{"formula": "Al6P2NAs3", "sg": "P31m", "xc": "DFT (PBE)", "density [g/cc]": 3.225, "average nearest-neighbor distance ⟨dNN⟩ [Å]": 2.215, "lattice parameter along the a axis [Å]": 6.625, "cell length c [Å]": 6.267, "average first-shell bond length around the Al site [Å]": 2.258}
{"formula": "ZnAl2O4 spinel", "sg": "Fd-3m", "case": "+1.5% biaxial strain in the (001) plane", "xc": "DFT (PBE)", "density [g/cc]": 4.393, "average nearest-neighbor distance ⟨dNN⟩ [Å]": 1.931, "minimum first-shell coordination distance d_min of O [Å]": 1.922, "maximum first-shell bond length around oxygen [Å]": 1.987, "εzz (z normal to the (001) plane) [%]": -1.585, "expt.": "unstrained ZnAl2O4 (gahnite, Fd-3m): density = 4.62 g/cm³"}
{"formula": "TaNbO5", "sg": "Cmcm", "case": "at a pressure of 8 GPa", "xc": "DFT (PBE)", "density [g/cc]": 5.151, "average nearest-neighbor distance ⟨dNN⟩ [Å]": 1.872, "minimum first-shell coordination distance d_min of Ta [Å]": 1.833, "maximum first-shell bond length around tantalum [Å]": 1.988, "ΔV/V0 [%]": -14.97}
{"formula": "ordered WS0.5Se1.5", "sg": "P3m1", "xc": "PBE+D3(BJ)", "density [g/cc]": 9.197, "average nearest-neighbor distance ⟨dNN⟩ [Å]": 2.493, "lattice parameter along the a axis [Å]": 3.245, "cell length c [Å]": 12.61, "mean distance between the tungsten site and the 6 closest atoms [Å]": 2.503}
{"formula": "Sc3InAlN5", "sg": "C2/m", "xc": "DFT (PBE)", "density [g/cc]": 5.120, "average nearest-neighbor distance ⟨dNN⟩ [Å]": 2.177, "lattice parameter along the a axis [Å]": 5.496, "unit-cell parameter b [Å]": 15.72, "cell length c [Å]": 5.521, "cell angle beta (conventional cell) [°]": 109.5}
{"formula": "AgBi3", "sg": "Cmmm", "xc": "r2SCAN meta-GGA", "density [g/cc]": 10.67, "average nearest-neighbor distance ⟨dNN⟩ [Å]": 3.312, "lattice parameter along the a axis [Å]": 6.624, "unit-cell parameter b [Å]": 8.480, "cell length c [Å]": 4.073, "mean distance between the bismuth site and the 12 closest atoms [Å]": 3.480}
{"formula": "SnPb9Si6", "sg": "P3m1", "xc": "DFT (PBE)", "density [g/cc]": 6.765, "average nearest-neighbor distance ⟨dNN⟩ [Å]": 2.752, "lattice parameter along the a axis [Å]": 4.313, "cell length c [Å]": 32.78, "mean distance between the lead site and the 4 closest atoms [Å]": 2.939}
{"formula": "KLaSn2O6", "sg": "I-42m", "xc": "DFT (PBEsol)", "density [g/cc]": 6.413, "average nearest-neighbor distance ⟨dNN⟩ [Å]": 2.166, "lattice parameter along the a axis [Å]": 5.658, "cell length c [Å]": 8.274, "mean distance between the tin site and the 6 closest atoms [Å]": 2.064}
{"formula": "CuTlO2", "sg": "R-3m", "xc": "DFT (PBE)", "density [g/cc]": 7.732, "average nearest-neighbor distance ⟨dNN⟩ [Å]": 1.946, "lattice parameter along the a axis [Å]": 3.555, "cell length c [Å]": 17.66, "mean distance between the thallium site and the 6 closest atoms [Å]": 2.342}
{"formula": "RuIr3Ni2Si3", "sg": "P3m1", "xc": "r2SCAN meta-GGA", "density [g/cc]": 11.40, "average nearest-neighbor distance ⟨dNN⟩ [Å]": 2.357, "lattice parameter along the a axis [Å]": 3.851, "cell length c [Å]": 9.975, "mean distance between the ruthenium site and the 8 closest atoms [Å]": 2.527}
{"formula": "Cu2HgSnO4", "sg": "I-42m", "xc": "DFT (PBEsol)", "density [g/cc]": 7.734, "average nearest-neighbor distance ⟨dNN⟩ [Å]": 2.058, "lattice parameter along the a axis [Å]": 5.127, "cell length c [Å]": 8.337, "mean distance between the oxygen site and the 4 closest atoms [Å]": 2.102}
{"formula": "FeMo2", "sg": "P-3m1", "case": "P-3m1 configuration, 42% heteroatomic pairs", "xc": "DFT (PBEsol)", "density [g/cc]": 9.818, "average nearest-neighbor distance ⟨dNN⟩ [Å]": 2.592, "lattice parameter along the a axis [Å]": 4.275, "cell length c [Å]": 5.295}
{"formula": "Ge4SeS3", "sg": "Pm-3m", "xc": "DFT (PBEsol)", "density [g/cc]": 4.915, "lattice parameter along the a axis [Å]": 5.398, "mean distance between the germanium site and the 6 closest atoms [Å]": 2.699}
{"formula": "MnVAs2", "sg": "P-3m1", "xc": "DFT (PBE)", "density [g/cc]": 6.683, "average nearest-neighbor distance ⟨dNN⟩ [Å]": 2.501, "lattice parameter along the a axis [Å]": 3.560, "cell length c [Å]": 5.789, "mean distance between the arsenic site and the 6 closest atoms [Å]": 2.514}
{"formula": "Ta3NbSi4", "sg": "Pmmm", "xc": "DFT (PBE)", "density [g/cc]": 9.101, "average nearest-neighbor distance ⟨dNN⟩ [Å]": 2.571, "lattice parameter along the a axis [Å]": 3.639, "unit-cell parameter b [Å]": 5.154, "cell length c [Å]": 7.277, "mean distance between the silicon site and the 6 closest atoms [Å]": 2.574}
{"formula": "fluorite-type CoSi2", "sg": "Fm-3m", "case": "+1.5% biaxial strain in the (001) plane", "xc": "DFT (PBE)", "density [g/cc]": 4.914, "average nearest-neighbor distance ⟨dNN⟩ [Å]": 2.329, "minimum first-shell coordination distance d_min of Si [Å]": 2.329, "maximum first-shell bond length around silicon [Å]": 2.329, "εzz (z normal to the (001) plane) [%]": -1.823, "expt.": "unstrained CoSi2 (Fm-3m): density = 4.9 g/cm³ (300 K)"}